Calculated properties

According to PET-MAD-S 1.6+D3(BJ) (machine-learned potential), BeO [I4/m] (+4.5% biaxial strain in the (001) plane, other dimensions held) has a strain energy of 40.26 meV per atom and an avg. in-plane stress (+ = tension) of 16.47 GPa.
At the CHGNet 0.3.0 (machine-learned potential) level, Pd$_{3}$AuW$_{2}$ [No. 25] (under uniaxial strain of +1.6% in the [001] direction) shows a strain energy of 0.775 meV per atom and a tension-positive uniaxial stress of 0.911 GPa.
At the GFN1-xTB (tight binding) level, In$_{3}$AlNP$_{3}$ [No. 8] (under +2.4% shear between [100] and [010]) shows a strain energy of 0.911 meV per atom and a shear stress component of 0.543 GPa.
At the GFN1-xTB (tight binding) level, alpha-Sn [Fd-3m] (+2.4% biaxial strain in the (001) plane) shows a strain energy of 7.109 meV per atom and an avg. in-plane stress (+ = tension) of 1.357 GPa.